ZrSn₃S₈ in P2/m, atomically thin sheet, N = 2 layers; HSE06@PBE; theoretical band gap 1.77 eV
NbIrSi in Pnma; PBEsol; density of states within about 0.4 eV of the Fermi level 0.394 states/eV per atom
YCl in R-3m, sheet, 1 layer; PBE+D3(BJ); energy of formation -1.52 eV/atom
alpha-quartz GeO2 in P3121; HSE06@PBE; theoretical band gap 5.29 eV; vs experimental value: band gap = 6.6 eV (hexagonal, quartz type)
(010)-oriented ordered Hf₀.₅Ti₀.₅Si surface in P2₁/m, d_slab = 9.2 Å; PBE; work function 3.77 eV
GaAlB2N4 in P3m1, neutral B-on-Ga antisite, 32-atom cell; LDA; theoretical widest gap near the Fermi level 3.550 eV; theoretical gap between filled and empty levels 3.550 eV
(010)-oriented TiMoCo surface in Ima2, d_slab = 11.7 Å; EAM (force field); surface energy 2.08 J/m2
ordered Cd₀.₅Zn₀.₅O in Pmn2₁, neutral oxygen self-interstitial, 32-atom simulation cell, with respect to the elemental phases; PBEsol; defect formation energy 1.34 eV
Mn₃PdTe₄ in C2/m, nickel on the manganese site (next to 2 Mn and 6 Te), 1 in every 12 substituted; PBE; density of states within about 0.4 eV of the Fermi level 0.537 states/eV per atom; spin polarisation near the Fermi level 12.24 %; net spin moment of the cell 17.81 μB; largest spin moment on one atom 3.880 μB
hcp Pb in P63/mmc, (0001) surface, 14.6 Å film; PBEsol; mean distance to the nearest neighbour 3.411 Å; distance between the film's outermost nuclei 11.41 Å; shortest distance between two atoms 3.404 Å
(0001)-oriented ilmenite-type lithium metaniobate surface, d_slab = 4.7 Å; optB88-vdW; electron affinity 2.77 eV; vs experimental value: LiNbO3 (R3c): electron affinity = 1.5 eV
Li₂AuGa in F4̄3m, aluminum on the gallium site, 1 in every 8 substituted; PBEsol; density of states within about 0.4 eV of the Fermi level 0.304 states/eV per atom
Cd₃Zn₃S₂Te₄ in P3m1; PBEsol; lattice constant a 4.267 Å; lattice constant c 21.22 Å
WMoSe2Te2, sheet; r²SCAN; mean electron mass 0.45 m_e
(001)-oriented cotunnite-type strontium dihydride surface in Pnma, d_slab = 18.0 Å; r²SCAN; surface energy 0.61 J/m2
(001)-oriented rock-salt caesium iodide surface, d_slab = 11.5 Å; HSE06@PBE; theoretical smallest direct gap 4.864 eV; vs experimental value: bulk CsI (Pm-3m): band gap = 6.4 eV (host lattice of activated phosphor)
PtPdSi in P6̄2m; PET-OMAD-S (machine-learned potential); lowest optical phonon at the zone centre (negative if imaginary) 53.78 cm⁻¹
BiSbTe3 in P21/m, sheet, 2 layers; r2SCAN+D3(BJ); ionization energy 5.05 eV
Si3C in P3m1, neutral O interstitial, 36-atom cell; PBEsol; largest shift of a host atom 0.539 Å
(010)-oriented ordered GaP₀.₈As₀.₂ surface in Cm, d_slab = 7.8 Å; PBE+D3 (remark: doubtful: it includes the strain energy of another functional's geometry); surface energy 0.89 J/m2
(100)-oriented rutile cobaltous fluoride surface, d_slab = 9.2 Å; PBEsol; electron affinity 5.63 eV
(001)-oriented SnGeSi surface in C2/m, 10.6 Å layer with hydrogen surface passivation; HSE06; theoretical smallest direct gap 1.605 eV
GaSbTe₃ in R3m, atomically thin sheet, N = 2 layers; PBE+D3(BJ); cleavage energy 0.53 J/m2
Ba₅Ge₃ in P4/ncc, neutral germanium vacancy (next to 1 Ge), supercell of 32 atoms; rev-vdW-DF2; density of states within about 0.4 eV of the Fermi level 0.618 states/eV per atom